{"compound": "caesium graphite (CsC8)", "space_group": "P6/mmm", "system": "(10-10) surface plane, 8.6 Å thick film", "method": "rSCAN", "remark": "doubtful: it includes the strain energy of another functional's geometry", "surface energy per unit area [J m-2]": 2.63}
{"compound": "Cu4ZnAl3", "space_group": "Pmma", "system": "aluminum-site indium (site 1 of 3), 1 out of 12", "method": "r2SCAN", "remark": "doubtful", "ΔE_sub [eV]": 0.97}